crystal; space group; case; lab value; functional; remark; result
strontium scandium iridium oxide (SrSc2IrO6); P21/c, no. 14; -; -; r2SCAN; -; "ρ 6.26 g/cm³; energy above the convex hull of competing phases 91 meV per atom; crystal binding energy relative to isolated atoms 6.19 eV atom⁻¹"
CsMgMnBi2 intermetallic; P42/mmc, no. 131; transition: Curie; -; r²SCAN linear response, Monte Carlo; -; linear-response Curie temperature TC 529 K
oP10-CrB4; -; -; -; r2SCAN; -; "elastic shear modulus 280 GPa; Young's modulus 632 GPa"
barium strontium zirconium oxide (BaSrZrO4); Cmcm, no. 63; -; -; r2SCAN; -; formation energy -3.39 eV atom⁻¹
hcp Fe; P63/mmc; (21-30) surface; Fe (phase not stated): mean surface energy 2 J/m² (high temperature, creep of wires); r2SCAN; perhaps lowered by a distortion; γ_surf 1.83 J/m²
copper iridium oxide (CuIrO2); P2/m, no. 10; -; -; r2SCAN; -; formation energy -0.54 eV atom⁻¹
nickel palladium fluoride (NiPd2F6); P21/c, no. 14; -; -; r²SCAN+U; -; "ρ 6.05 g/cm³; energy above the convex hull of competing phases 25 meV per atom"
Ti2TcIr; Fm-3m; -; -; r2SCAN; -; bulk modulus B0 240 GPa
Cr3O5; P-1; -; -; r²SCAN+U; -; cell volume per atom 10.7 Å³/atom
Pb4OS3; Pm-3m; -; -; HSE06 with spin-orbit coupling; -; "bandgap calculated using HSE06 with SOC 0.00 eV; signed inversion gap at the HSE06 level (positive if normal, negative if inverted) -1.01 eV"
Fe4Co3Ni intermetallic; P2/m, no. 10; (11-4) surface plane; -; r2SCAN; -; γ_surf 2.47 J/m²
Co2Rh intermetallic; I4/mmm, no. 139; (116) surface plane; -; r2SCAN; -; γ_surf 2.60 J/m²